Calculated properties

compound  system  functional  remark  energy relative to the polar phase [meV per 5-atom cell]
α-In<sub>2</sub>Se<sub>3</sub>-type In<sub>2</sub>S<sub>3</sub> monolayer  at -2% biaxial strain, in a form with sixfold metals and the middle anion centred (AbCaB), on the polar form's lattice  DFT (LDA)  not checked against measurements  -86.40